Calculated properties

- LaPt$_2$Si$_2$(110) (P4/nmm, tetragonal), film 8.5 angstroms in thickness: r2SCAN+SOC (remark: doubtful: it includes the strain energy of another functional's geometry) surface formation energy 1.28 J/m2
- half-Heusler BiCePd(110), film 4.9 angstroms in thickness: PBE surface formation energy 0.82 J/m2
- Cu$_3$Sn(0001) (P6$_3$/mmc, hexagonal), film 6.5 angstroms in thickness: LDA (VWN) (remark: doubtful: it includes the strain energy of another functional's geometry) surface formation energy 1.41 J/m2
- C$_2$NbTa(11$\bar{2}$0) (R$\bar{3}$m, rhombohedral), film 6.3 angstroms in thickness: PBEsol (remark: doubtful: it includes the strain energy of another functional's geometry) surface formation energy 3.57 J/m2